First-principles data

| Compound | Space group | Theory | States at the Fermi level [per eV per atom] |
|---|---|---|---|
| TlFe3Te3 | P21/m | r2SCAN | 0.67 |
| Mn$_2$ZrAl | Fm$\bar{3}$m | r2SCAN | 0.76 |
| C$_8$H$_4$Cl$_2$CuN$_2$S$_4$ | C2/m | r²SCAN+rVV10 | 0.21 |
| TiVWIr | F$\bar{4}$3m | r2SCAN | 0.21 |